Calculated properties

## Mn2CoNi5 (Pmmm)
GGA-PBEsol results
energy of formation: -0.05 eV/atom

## hcp Fe, +1.5% biaxial strain parallel to (0001)
GGA-PBEsol results
lowest optical phonon at the zone centre (negative if imaginary): 243.2 cm⁻¹

## ordered PbSe0.4Te0.6 (R-3m)
r²SCAN results
density: 8.029 g/cm³
mean distance to the nearest neighbour: 3.180 Å
lattice constant a: 4.520 Å
lattice constant c: 55.30 Å
mean distance from the Pb site to its 6 nearest neighbours: 3.196 Å

## Co2Ni (Cm), +1% [001] uniaxial strain
r²SCAN results
longest distance from Co to its first shell of neighbours: 2.488 Å
mean transverse strain: -0.273 %

## PbSi2Ge3 (Cm)
MACE-MPA-0 (machine-learned potential) results
bulk modulus: 54 GPa

## ordered In0.5Ga0.5N (R3m)
PET-OMat-S (machine-learned potential) results
remark: without LO-TO splitting
top optical phonon: 621 cm-1

## Pb3S2Se (I4/mmm), -1% biaxial strain parallel to (001)
GGA-PBEsol results
lowest optical phonon at the zone centre (negative if imaginary): 28.94 cm⁻¹

## LaCo3B4O12 (R32), +3% biaxial strain parallel to (0001)
HSE results
computed band gap: 3.61 eV